Computed values

[SCAN+rVV10] CuPtMo (P6̄m2, #187): formation energy = -0.23 eV per atom
[optB88-vdW] Cu₂TaAg (P6̄m2, #187) (remark: doubtful: it includes the strain energy of another functional's geometry): formation energy = 0.18 eV per atom
[AM05+SOC] ZnTl₂SiTe₄ (I4̄2m, #121) (remark: doubtful: it includes the strain energy of another functional's geometry): formation energy = -0.22 eV per atom
[PET-OMat-S (machine-learned potential)] Al₃Ru₂ (P3̄m1, #164): formation energy = -0.42 eV per atom
[DFT-HSE06] Rh₂Ti (Cmmm, #65): formation energy = -0.89 eV per atom
[DFT-r2SCAN] RuTa₂CN₂ (Pm, #6): formation energy = -0.35 eV per atom
[DFT-r2SCAN] SnIrCoMn (Pmmm, #47) (remark: doubtful: it relaxed to a cell whose proportions differ from the given one's by over 8%): formation energy = -0.18 eV per atom
[DFT-HSE06] CrAuSe4 (P2/m): formation energy = -0.39 eV per atom
[optB86b-vdW] Lu3Bi2SbO6 (C2/m) (remark: doubtful: it includes the strain energy of another functional's geometry): formation energy = -2.56 eV per atom
[rev-vdW-DF2] Pb2Sn2HgSe5 (Cm): formation energy = -0.45 eV per atom
[DFT-HSE06] Ta₂Ca₄O₉ (P6₃/m, #176): formation energy = -3.13 eV per atom
[DFT-PBEsol] Zr₄SiC₂Sb (P6̄m2, #187): formation energy = -0.87 eV per atom
[DFT-PBEsol] Mg4AlGa3As4O4 (P1): formation energy = -1.32 eV per atom
[r²SCAN+rVV10] Ta₂GeSi₃ (C2, #5) (remark: doubtful: it includes the strain energy of another functional's geometry): formation energy = -0.35 eV per atom
[r²SCAN+rVV10] Pb3SrNb2O9 (P-3m1): formation energy = -2.33 eV per atom
[PET-OMat-S (machine-learned potential)] ZnGaSn (Fmmm) (remark: doubtful: it relaxed to a cell whose proportions differ from the given one's by over 8%): formation energy = 0.06 eV per atom